First-principles data

amorphous In-Zn oxide (In:Zn = 1:3), O atom (bonded to 3 Zn at 1.85 to 1.89 Å), defect-free, quenched sample 6; LAK on r²SCAN geometries (remark: such values missed their lab check; a learned potential made the glass); quadrupole coupling C_Q of ¹⁷O: 4.29 MHz
amorphous multicomponent oxide with In, Ga and Zn cations in a mole ratio of 5:1:3, nearest metal to an H on metal at an O vacancy holding one H (charge +1); LAK ΔSCF on r²SCAN geometries (remark: not checked against measurements; a learned potential made the glass; some sites aren't minima in HSE06; some sites include a lasting rearrangement of the glass); scatter (1σ) of the core-level In 3d binding-energy shift (over 7 sites where that is In): 0.28 eV
a single Zn adatom at a B step (with a triangular microfacet) of Ag(111); r²SCAN+rVV10 (remark: this method missed its lab check on metal adatoms); adsorption energy at the step's foot, from the free atom (negative if bound): -1.719 eV
SnO2 (amorphous), reaction Sn-O + HCl → Sn-Cl + H-O of one molecule with one Sn-O bond, one representative bond, d(Sn–O) = 2.07 Å, forming ∠Sn–O–Sn = 113° and 128°, attacked Sn bound to 5 O, leaving O to 3 Sn; r²SCAN+rVV10 (remark: a learned potential made the glass; other bonds change too; the molecule falls apart with no barrier; the attacked bond doesn't fully break; includes a lasting rearrangement of the glass); zero-point correction to the reaction energy (from the free gas and the empty glass): 0.16 eV
theta-Al2O3, fluorine substituting for oxygen neighboring hafnium substituting for aluminum, most stable configuration of each charge state; DD-r²SCAN (remark: not checked against measurements); relaxation volume (charge -1, Fermi level at the valence band top): 15.1 Å³; relaxation volume (charge -1, Fermi level at the conduction band bottom): 7.8 Å³
fluorine interstitial near the heterointerface of an amorphous SiO2 film on amorphous InGaZnO4, 1.7 Å from interface 2 on the a-InGaZnO4 side, q = +1: 1 Ga + 1 Zn neighbours, q = -1: 1 In + 1 Zn neighbours; hybrid DFT (HSE06) (remark: one site in one model; shallow levels aren't counted; includes a wider rearrangement of the stack; the defect moves or rebonds away from this site; its depth differs with its charge); stable charge with the Fermi level at the VBM of amorphous InGaZnO4: 1 e; stable charge with the Fermi level at the CBM of amorphous InGaZnO4: -1 e
monoclinic ZrO2 (space group P21/c), C on O's site next to Si on Zr's site, charge +3, spin 1/2, on the O site with 3 Zr at a mean 2.09 Å, about C1 symmetry; DD-PBE0 on HSE06 geometries; net spin on all the C atoms: 0.54 electrons; net spin on all the O atoms: 0.30 electrons; net spin on all the Si atoms: 0.02 electrons; net spin on all the Zr atoms: 0.14 electrons
PSG with a 1:8 P:Si atomic ratio (modeled as Si32P4O74), reaction Si-O + H2S → Si-SH + H-O of one molecule with one Si-O bond, one typical bond, r = 1.62 Å, θ(Si–O–Si) = 141°, nearest neighbors of attacked Si: 4 O, of leaving O: 2 Si; r²SCAN+rVV10 (remark: the glass is a bond-switching model; other bonds change too); zero-point correction to the transition-state energy (relative to the free gas and the empty glass): 0.01 eV; zero-point correction to the reaction energy (from the free gas and the empty glass): 0.12 eV
4H-SiC, interstitial platinum atom, 4H polytype, charge -1, spin 1/2, about C1 symmetry, nucleus: Si with 4 C at 1.79 to 1.90 Å, 2.75 Å from the atom with the most spin; hybrid DFT (HSE06) (remark: the isotropic part lacks core polarization); isotropic ²⁹Si hyperfine coupling a: -40.1 MHz; axial ²⁹Si hyperfine coupling b (A∥ = a + 2b): -0.69 MHz
reaction Hf(NH3)Cp2Cl2* → HfCp2Cl2* + NH3* on Hf/N-terminated HfN(100); RPBE//rev-vdW-DF2 (remark: this method puts whole depositions too far uphill); reaction energy (each species adsorbed separately): -1.35 eV
2×1 reconstruction of the clean Ge(001) surface, reaction SbCl3(g) → SbCl2* + Cl* (dissociative adsorption; the two halves go to opposite ends of two neighbouring dimers) at whichever two nearby dimer atoms give the lowest path (bare Ge and bare Ge), 2.56 nm² supercell; RPBE//r²SCAN+rVV10 (remark: not checked against measurements); reaction energy (from the separated reactants to the product, at the best site found): -1.13 eV
pristine Co(0001) surface, reaction CoCp2 → Co(C5H5)* + C5H5* (dissociative adsorption), 0.84 nm² supercell; rev-vdW-DF2//r²SCAN+rVV10 (remark: r2SCAN+rVV10 missed its lab check on barriers; a barrierless path may exist; a higher saddle may lie on the way; the saddle covers only part of the step); activation barrier (from the adsorbed state): 0.33 eV; transition-state energy (relative to the separated reactants): -0.59 eV; reverse barrier: 1.88 eV; overall barrier (largest rise from any state to a later one): 0.33 eV
tetragonal ZrSiO4 (space group I4_1/amd), aluminum substituting for silicon, charge +1, spin 1, about C2 symmetry, nucleus: O with 1 Si at 1.63 Å and 2 Zr at 2.12 to 2.34 Å, 2.79 Å from the atom with the most spin, mean of 2 alike; hybrid DFT (HSE06) (remark: a lower, rearranged state exists); net p spin on the atom (in its PAW sphere): 0.030 electrons
Y2Si2O7 (amorphous), reaction Si-O + HF → Si-F + H-O of one molecule with one Si-O bond, at one 1.57 Å bond chosen for a low-energy saddle point, where the Si under attack has 4 O neighbours and the leaving O has 1 Si and 2 Y, its other bonds lying at 125° and 140° to this one; PBE0-D3(BJ) on r²SCAN+rVV10 geometries (remark: not checked against measurements; a learned potential made the glass; other bonds change too; the search is unsure in glasses with a metal); energy of the molecule beside the bond before it reacts (relative to the free gas and the empty glass): -0.13 eV
substrate-free film of 6 cation layers cut parallel to (001) from crystalline GeO2 of the α-PbO2 structure type (Pbcn), indexing cell: 4.3 × 5.3 × 4.8 Å, adsorbates: none; r²SCAN+rVV10 (remark: this method missed its lab check); change from the bulk in the spacing between cation layers 1 and 2 (counted from the surface, mean of both faces): 0.6 %; change from the bulk in the spacing between cation layers 2 and 3 (counted from the surface, mean of both faces): 0.6 %; change from the bulk in the spacing between cation layers 3 and 4 (counted from the surface, mean of both faces): -0.1 %
N in-diffusion at γ-TiAl(110) with Al termination, indices of the four-atom cell, the most weakly bound atom of an adsorbed layer of 4.4 N atoms/nm² (3 per cell), with the others left on the surface, from its most stable site on the surface to that up to 2.15 Å deep; RPBE + harmonic transition-state theory on rescaled rev-vdW-DF2 geometries and vibrations (remark: not checked against measurements; the shallow and deep sites lie at nearly one depth); log10 of the rate constant in s⁻¹ (200 °C): 3.7; log10 of the rate constant in s⁻¹ (300 °C): 5.4; log10 of the rate constant in s⁻¹ (400 °C): 6.5
amorphous multicomponent oxide with In, Ga and Zn cations in a mole ratio of 1:3:2, Zn atom (bonded to 4 O at 1.93 to 2.00 Å), quenched structure 6, no defects; r²SCAN with semicore states (remark: such values missed their lab check; a learned potential made the glass); quadrupole coupling C_Q of ⁶⁷Zn: 21.8 MHz
MoF6 on Mo(321) with 5.4 preadsorbed CH3 per nm², supercell area of 1.11 nm²; rev-vdW-DF2 (remark: it may split as it lands); shortest bond from adsorbate Mo to surface Mo: 2.52 Å; shortest bond from adsorbate F to surface Mo: 2.13 Å; longest Mo-F bond length within the adsorbate: 2.36 Å
TiSi2O6 (amorphous), reaction Si-O + H2O → Si-OH + H-O of one molecule with one Si-O bond, at one 1.64 Å bond selected for low product energy, attacked Si coordinated by 4 O, leaving O by 1 Si and 1 Ti, Si–O–Ti angle 140°; r²SCAN+rVV10 (remark: barely checked against measurements; a learned potential made the glass; probably about 0.2 eV too low, to judge by coupled cluster on molecules; the search is unsure in glasses with a metal); transition-state energy (relative to the free gas and the empty glass): 0.08 eV
SiH2I2 adsorbate on a clean AlN(10-10) substrate, adsorbed without dissociation, 1.08/nm²; r²SCAN+rVV10 (remark: not checked against measurements; at best metastable, as a reacted form is lower in r2SCAN+rVV10); adsorption energy (negative if bound): -3.29 eV
a-InGaO (In:Ga = 1:2), Ga atom (bonded to 4 O at 1.83 to 1.87 Å) (the higher in coupling of 2 such), quenched structure 6, no defects; r²SCAN with semicore states (remark: such values missed their lab check; a learned potential made the glass); quadrupole coupling C_Q of ⁷¹Ga: 16.4 MHz
Ir on one Si site 2.7 Å below the Si-terminated hexagonal MoSi2(10-11) surface; r²SCAN+rVV10 on rescaled rev-vdW-DF2 geometries (remark: the same calculation in rev-vdW-DF2 missed its lab check on pure metals); substitution energy (Ir taken from solid Ir, Si returned to solid Si): 1.27 eV; segregation energy (from the like site 4.5 Å deep, negative if this site is favored): -0.66 eV
BP (F-43m) with C on 3.12% of the P sites (1.3×10²¹ cm⁻³), periodic array of neutral dopants, at the undoped r2SCAN lattice, site symmetry -43m; DFT (r2SCAN) (remark: not checked against measurements); mean nearest-neighbor distance of C: 1.721 Å; displacement of C from the lattice site: 0.00 Å; mean nearest-neighbor distance of the replaced atom in the undoped host: 1.964 Å
amorphous In-Ga oxide (In:Ga = 3:1), O atom (of a hydroxyl; neighbours In at 2.18 Å (which has 6 O), In at 2.20 Å (6 O), In at 2.24 Å (6 O); H at 1.022 Å; 1.02 Å from the defect) at interstitial H (charge +1; as a hydroxyl; nearest metals In at 2.4 Å, In at 2.4 Å, In at 2.8 Å, In at 2.9 Å and In at 2.9 Å), 1 eV broadening, energy scale calibrated to ZnO's measured peak; r²SCAN with a full core hole (remark: such values missed their lab check; a learned potential made the glass); onset of the O K-edge absorption (where the cross-section reaches 0.25 Mb): 532.96 eV; centroid of the O K-edge absorption (over 528 to 548 eV): 539.81 eV; peak energy of the O K-edge absorption (1st of 2 peaks): 534.5 eV; peak energy of the O K-edge absorption (2nd of 2 peaks): 540.3 eV
α-cristobalite SiO2(101) with 4.9 single silanols per nm², reaction O-WF5* + glycol → O-WF4(OCH2CH2OH)* + HF (co-reactant's ligand exchange; following O-H* + WF6 → O-WF5* + HF; the grafted W is bonded to one O of the surface), 1.63 nm² cell; transition-state theory on rev-vdW-DF2//r²SCAN+rVV10 (remark: r2SCAN+rVV10 missed its lab check on barriers); log10 of the rate of crossing the barrier in s⁻¹ (from the gas at 1 Torr, per free site, 200 °C): 0.3; log10 of the rate of crossing the barrier in s⁻¹ (from the gas at 1 Torr, per free site, 300 °C): -0.2; log10 of the rate of crossing the barrier in s⁻¹ (from the gas at 1 Torr, per free site, 400 °C): -0.5; log10 of the rate constant of crossing the barrier in s⁻¹ (from the adsorbed state, 100 °C): 0.7; log10 of the rate constant of crossing the barrier in s⁻¹ (from the adsorbed state, 200 °C): 2.7; log10 of the rate constant of crossing the barrier in s⁻¹ (from the adsorbed state, 300 °C): 4.0
GaAlSb2 (space group P-4m2), interstitial P, an ordered alloy; DD-RSH-CAM (remark: a lower state may be missing; this method missed its lab check); highest stable charge: 1 e; lowest stable charge: -1 e
orthorhombic ZrSi2 (space group Cmcm), free-standing [100] NW (diameter 0.59 nm), 6-atom Zr2Si4 repeat unit; DFT (r2SCAN) (remark: magnetic here, unlike the bulk, perhaps spuriously); largest atomic magnetic moment: 0.15 μB; lowest atomic magnetic moment (negative if opposed to the largest): -0.04 μB; net sum of the atomic magnetic moments (per 6-atom cell): 0.32 μB
beta-Si3N4, germanium substituting for silicon neighboring germanium substituting for silicon, charge -1, spin 1/2, about C1 symmetry, nucleus: N with 2 Si at 1.65 to 1.68 Å and 1 Ge at 1.91 Å, 1.91 Å from the atom with the most spin; hybrid DFT (HSE06) (remark: this charge is never the stable one); principal ¹⁴N hyperfine value (smallest in size): 79.5 MHz; principal ¹⁴N hyperfine value (middle in size): 79.7 MHz; principal ¹⁴N hyperfine value (largest in size): 101 MHz; core-polarization part of the isotropic ¹⁴N hyperfine coupling: -5.59 MHz
a-InGaO (In:Ga = 1:5), O atom (bonded to 3 Ga; 3.47 Å from the defect) at an O vacancy (charge +2; the missing O was bonded to 3 Ga; nearest metals Ga at 1.9 Å, Ga at 1.9 Å, Ga at 2.0 Å, Ga at 3.5 Å and Ga at 3.6 Å); DFT (r2SCAN) (remark: such values missed their lab check; a learned potential made the glass); quadrupole coupling C_Q of ¹⁷O: 5.74 MHz; field-gradient asymmetry η: 0.49
vapor-phase conversion of WBr5 and SiH2Cl2 into WBr4Cl and SiH2BrCl by exchange of ligands; ωB97X-D3(BJ); W-Cl distance (new bond in the first product): 2.21 Å; W-Cl Mayer bond order (new bond in the first product): 1.25; Hirshfeld charge on the W in the first product: 0.41 e; Si-Br distance (new bond in the second product): 2.20 Å; Si-Br Mayer bond order (new bond in the second product): 1.18; Hirshfeld charge on the Si in the second product: 0.33 e
Si(111), with one Cl on each top Si atom, etch step (*Si)3SiCl + NH3(g) → (*Si)3Si(NH2) + HCl(g) (NH3 replacing Cl), 1.15 nm² cell; HSE06-D3(BJ)//r²SCAN+rVV10 with a ωB97M-V cluster correction (remark: r2SCAN+rVV10 missed its lab check on barriers); activation barrier (from the adsorbed state): 1.05 eV; transition-state energy (relative to the separated reactants): 0.94 eV; reverse barrier (from the adsorbed products): 0.75 eV; overall barrier (largest rise from any state to a later one, desorption included): 1.05 eV
wurtzite GaN (space group P6_3mc), iron substituting for gallium neighboring a nitrogen interstitial, charge +1, spin 5/2, about C1 symmetry, nucleus: Ga with 4 N at 1.94 to 1.95 Å, 3.16 Å from the atom with the most spin; r²SCAN on HSE06 geometries (remark: a state with opposed spins is lower; not HSE06's ground state); quadrupole coupling eQVzz/h of ⁶⁹Ga: -5.04 MHz; net spin on the atom (in its Voronoi cell): 0.008 electrons